The (001) surface of SnS (P4/nmm) (11.5 Å film) was studied in LDA, where its ionization energy equals 4.55 eV. In the lab, SnS (Pnma) shows an ionisation energy of 4.71 eV (single crystal, 300 K, XPS).

A (001)-oriented surface of CoVO$_4$ (C2/m) (11.8 Å thin film) was studied in HSE06, where its ionization energy equals 7.55 eV.

A (11$\bar{2}$0)-oriented surface of ordered Mg$_{0.5}$Cd$_{0.25}$Zn$_{0.25}$Te (R3m) (4.5 Å thin film) was studied in HSE06, where its ionization energy equals 6.19 eV.

Within PBEsol, a (010)-oriented surface of ordered InP$_{0.8}$Sb$_{0.2}$ (Cm) (4.2 Å thin film) is found to have an ionization energy of 5.24 eV.

Within r²SCAN, the (001) surface of Ni2PtF8 (C2/m) (12.5 Å film) (remark: not the ground state) is found to have an ionization energy of 7.42 eV.

A (010)-oriented surface of ordered In$_{0.2}$Al$_{0.8}$As$_{0.4}$Sb$_{0.6}$ (Cm) (8.5 Å thin film) was studied in PBEsol, where its ionization energy equals 5.01 eV.

A (010)-oriented surface of Cu$_2$GeS$_3$ (Fdd2) (16.7 Å thin film) was studied in HSE12s, where its ionization energy equals 5.92 eV.

A (100)-oriented surface of EuFCl (P4/nmm) (10.1 Å thin film) was studied in HSE06, where its ionization energy equals 3.51 eV.